HSE06 run on Nb2RuPtSn2 (I-42d), (101) surface, ending in half a plane of Pt over NbSn and Pt, from the bulk band edges finished: VBM depth below vacuum = 4.87 eV
HSE06 run on ordered Hg₀.₅Cd₀.₅Te (011̄8) (R3m), outermost layer HgCdTe₂, subsurface HgCdTe₂, from the bulk band edges finished: VBM depth below vacuum = 5.41 eV
HSE06 run on BaAl₄Sb₂O₁₂ (110) (I4/m), outermost layer a half-occupied layer of Ba, subsurface 3 O, from the bulk band edges finished: VBM depth below vacuum = 6.73 eV
r2SCAN+rVV10 run on ZnScInSe3 (Cmcm), (011) surface, ending in Zn over 2 Se, from the bulk band edges finished: VBM depth below vacuum = 4.87 eV
r2SCAN run on Cs₃U₂O₆(PO₄) (C2/c), (100) surface plane, outermost layer O, subsurface Cs, from the bulk band edges finished: VBM depth below vacuum = 5.33 eV
HSE06 run on Mg₂CdSe₃ (101) (Cc), outermost layer Mg₂CdSe₃, subsurface Mg₂CdSe₃, from the bulk band edges finished: VBM depth below vacuum = 6.70 eV
HSE06 run on AgInTeSe (010) (Cc), outermost layer InTeSe, subsurface Ag, from the bulk band edges finished: VBM depth below vacuum = 5.69 eV
HSE06 run on BaUTiO₆ (001) (P2₁/c), outermost layer O, subsurface O and U, from the bulk band edges finished: VBM depth below vacuum = 6.77 eV